{"formula": "Zn2InSn2", "sg": "I4/mmm", "xc": "DFT-PBEsol", "remark": "doubtful: the cell is unstable against strain in DFT", "second-order elastic constant C11 [GPa]": 46.38, "second-order elastic constant C12 [GPa]": 72.32, "second-order elastic constant C13 [GPa]": 38.24, "second-order elastic constant C33 [GPa]": 66.67, "second-order elastic constant C44 [GPa]": 18.15}
{"formula": "PdRu7Ge4", "sg": "P-3m1", "xc": "MACE-MPA-0 (machine-learned potential)", "second-order elastic constant C11 [GPa]": 333.5, "second-order elastic constant C12 [GPa]": 277.5, "second-order elastic constant C13 [GPa]": 173.5, "second-order elastic constant C33 [GPa]": 327.1, "second-order elastic constant C44 [GPa]": 50.87}
{"formula": "Na₂LiSbSe₄", "sg": "I4̄, no. 82", "xc": "PET-OMat-S (machine-learned potential)", "second-order elastic constant C11 [GPa]": 37.85, "second-order elastic constant C12 [GPa]": 13.94, "second-order elastic constant C13 [GPa]": 17.10, "second-order elastic constant C33 [GPa]": 13.41, "second-order elastic constant C44 [GPa]": 8.64}
{"formula": "CuPO₃", "sg": "P4₂/mnm, no. 136", "xc": "MACE-MPA-0 (machine-learned potential)", "second-order elastic constant C11 [GPa]": 38.91, "second-order elastic constant C12 [GPa]": 26.95, "second-order elastic constant C13 [GPa]": 58.57, "second-order elastic constant C33 [GPa]": 120.2, "second-order elastic constant C44 [GPa]": -0.15}
{"formula": "Fe₂AgSe₂", "sg": "I4/mmm, no. 139", "xc": "PET-OMat-S (machine-learned potential)", "second-order elastic constant C11 [GPa]": 84.96, "second-order elastic constant C12 [GPa]": 78.95, "second-order elastic constant C13 [GPa]": 39.65, "second-order elastic constant C33 [GPa]": 62.47, "second-order elastic constant C44 [GPa]": -19.48}
{"formula": "NiCl₃", "sg": "R3̄, no. 148", "xc": "vdW-DF2", "second-order elastic constant C11 [GPa]": 39.93, "second-order elastic constant C12 [GPa]": 37.48, "second-order elastic constant C13 [GPa]": 9.68, "second-order elastic constant C33 [GPa]": 27.92, "second-order elastic constant C44 [GPa]": 0.10, "maximum site-projected spin moment [μ_B]": 0.792}
{"formula": "LuGa₂Al₂", "sg": "I4/mmm, no. 139", "xc": "SevenNet-l3i5 (machine-learned potential)", "second-order elastic constant C11 [GPa]": 84.14, "second-order elastic constant C12 [GPa]": 68.59, "second-order elastic constant C13 [GPa]": 56.43, "second-order elastic constant C33 [GPa]": 94.09, "second-order elastic constant C44 [GPa]": -0.13}
{"formula": "SeF₆", "sg": "Im3̄m, no. 229", "case": "at 6 GPa", "xc": "rev-vdW-DF2", "second-order elastic constant C11 [GPa]": 145.0, "second-order elastic constant C12 [GPa]": 12.61, "second-order elastic constant C44 [GPa]": -5.86}
{"formula": "InB5P3Sb3", "sg": "P3m1", "xc": "PET-OMat-S (machine-learned potential)", "second-order elastic constant C11 [GPa]": 180.0, "second-order elastic constant C12 [GPa]": 45.68, "second-order elastic constant C13 [GPa]": -0.66, "second-order elastic constant C33 [GPa]": -3.06, "second-order elastic constant C44 [GPa]": 0.25}
{"formula": "PdNiSn", "sg": "P4/nmm, no. 129", "xc": "SevenNet-l3i5 (machine-learned potential)", "remark": "doubtful: the cell is unstable against strain in DFT", "second-order elastic constant C11 [GPa]": 164.3, "second-order elastic constant C12 [GPa]": 122.2, "second-order elastic constant C13 [GPa]": 120.1, "second-order elastic constant C33 [GPa]": 213.5, "second-order elastic constant C44 [GPa]": -27.22}
{"formula": "FeCoCd", "sg": "P6₃/mmc, no. 194", "xc": "PET-OMat-S (machine-learned potential)", "second-order elastic constant C11 [GPa]": -183.5, "second-order elastic constant C12 [GPa]": 512.8, "second-order elastic constant C13 [GPa]": 35.46, "second-order elastic constant C33 [GPa]": 295.9, "second-order elastic constant C44 [GPa]": 7.80}
{"formula": "YbNbO4", "sg": "I41/amd", "xc": "PET-OMat-S (machine-learned potential)", "second-order elastic constant C11 [GPa]": 231.1, "second-order elastic constant C12 [GPa]": 79.89, "second-order elastic constant C13 [GPa]": 83.81, "second-order elastic constant C33 [GPa]": 242.8, "second-order elastic constant C44 [GPa]": -0.16}